r2SCAN meta-GGA gives Mg3GaAl (Immm) a Ga 4s orbital occupancy per atom of 1.4, a normalized first moment of the occupied Ga 4s projected density of states about E_F of -6.79 eV, a Ga 4p orbital occupancy per atom of 3.4, a normalized first moment of the occupied Ga 4p projected density of states about E_F of -3.04 eV, an Al 3p orbital occupancy per atom of 3.0 and a normalized first moment of the occupied Al 3p projected density of states about E_F of -3.08 eV.

r2SCAN meta-GGA gives La2Pt3Si5 (Ibam) a Si 3p orbital occupancy per atom of 2.7 and a normalized first moment of the occupied Si 3p projected density of states about E_F of -4.17 eV.